First-principles data

compound; system; theory; distance from adsorbate F to the bonded surface Ir atom [Å]; vertical position with respect to the top non-H surface atom prior to adsorption [Å]
pristine Ir(111); F atom (bonded to Ir of the surface) of adsorbed atomic F, adsorption density 0.98 nm⁻²; r2SCAN+rVV10; 1.94; 2.0